Computed values

compound, system, method, "shortest interfacial N-Ir bond, adsorbate N to substrate Ir [angstrom]"
NH on clean Ir(111), associative (non-dissociative) adsorption at 0.98 nm⁻², RPBE, 2.02